DFT results

At the r2SCAN+U+rVV10 level, monoclinic RbMgNiCl6 (rubidium magnesium nickel chloride) (C2) shows a formation energy of -1.49 eV atom⁻¹.
According to r2SCAN meta-GGA, monoclinic CaPtAuSb2 (calcium platinum gold antimonide) (P21/m) has a formation energy of -0.66 eV atom⁻¹.
At the r2SCAN+rVV10 level, C12H20N2O2S (P21) shows a formation energy of -0.23 eV atom⁻¹.
At the r2SCAN meta-GGA level, Pd4Sb (P-1) shows a formation energy of -0.35 eV atom⁻¹.
At the r2SCAN meta-GGA level, rhombohedral Ta2MnFe3 intermetallic (R-3m) shows a formation energy of -0.09 eV atom⁻¹.
At the r2SCAN meta-GGA level, tetragonal Mg2Rh4Pt2B (magnesium rhodium platinum boride) (I4/mmm) shows a formation energy of -0.50 eV atom⁻¹.
At the r2SCAN meta-GGA level, cubic MoSCl (F-43m) shows a formation energy of -1.10 eV atom⁻¹.
According to r2SCAN meta-GGA, LaVSi3 (P63/mmc) has a formation energy of -0.62 eV atom⁻¹.